Calculated properties

CaPd12Sn3 (space group P4/mmm), Pb incorporated on the Sn sublattice (PbSn) (site 2 of 2), 1/6 substitution / DFT (PBEsol) / substitution energy: 0.99 eV
Ba2ZrTiO6 (space group Fm-3m), vanadium incorporated on the Ti sublattice, 1/4 substitution / DFT (PBEsol) / substitution energy: 2.46 eV
5H-CaAlSi, Ti incorporated on the Ca sublattice (TiCa) (site 3 of 3), 1/15 substitution / DFT-LDA (remark: doubtful: it includes the strain energy of another functional's geometry) / substitution energy: 1.18 eV
La3TiSb5 (space group P6_3/mcm), Mg incorporated on the Ti sublattice (MgTi), 1/4 substitution / SevenNet-l3i5 (machine-learned potential) / substitution energy: 0.99 eV
Ga5Al3As7Sb (space group Pm), Be incorporated on the Al sublattice (BeAl) (site 1 of 3), 1/6 substitution / PBEsol+D3(BJ) (remark: doubtful: it includes the strain energy of another functional's geometry) / substitution energy: 0.83 eV
wurtz-kesterite Li2ZnSnSe4, Te incorporated on the Se sublattice (TeSe) (site 2 of 4), 1/16 substitution / DFT (PBEsol) / substitution energy: 0.61 eV
Ba2Pd4SnSb3 (space group C222), Ni substituting for Pd (site 2 of 3), 1 in 12 / DFT-LDA (remark: doubtful: it includes the strain energy of another functional's geometry) / substitution energy: 0.68 eV
Ba2Hg (space group I4/mmm), Ga incorporated on the Hg sublattice (GaHg), 1/9 substitution / N12 / substitution energy: 0.30 eV
tetradymite-type Sb2SeTe2, Fe incorporated on the Sb sublattice (FeSb), 1/14 substitution / DFT-LDA (remark: doubtful: it includes the strain energy of another functional's geometry) / substitution energy: 1.46 eV
silver copper sulfide (AgCuS) (space group Cmcm), Br incorporated on the S sublattice (BrS), 1/8 substitution / r2SCAN meta-GGA / substitution energy: 1.48 eV
UAu2Sn (space group R-3m), Bi incorporated on the Sn sublattice (BiSn), 1/8 substitution / DFT-LDA (remark: doubtful: it includes the strain energy of another functional's geometry) / substitution energy: 0.55 eV
Ca4MgAg5 (space group P4/mmm), Hf incorporated on the Ca sublattice (HfCa) (8-fold site), 1/16 substitution / r2SCAN+SOC (remark: doubtful: it includes the strain energy of another functional's geometry) / substitution energy: 1.05 eV
strontium tellurite (SrTeO3) (space group P2_1/c), Ga incorporated on the Te sublattice (GaTe), 1/8 substitution / MACE-MPA-0 (machine-learned potential) / substitution energy: -0.29 eV
Y2C3N6 (space group P-1), Au incorporated on the Y sublattice (AuY), 1/6 substitution / SG4 / substitution energy: 9.25 eV
beta-Al2TiO5 (space group Cmcm), Cd substituting for Al, 1 in 12 / MACE-MPA-0 (machine-learned potential) / substitution energy: 6.55 eV
MgIn2Ga9 (space group P4/mmm), Pb incorporated on the In sublattice (PbIn), 1/8 substitution / mBEEF (remark: doubtful: it includes the strain energy of another functional's geometry) / substitution energy: 0.01 eV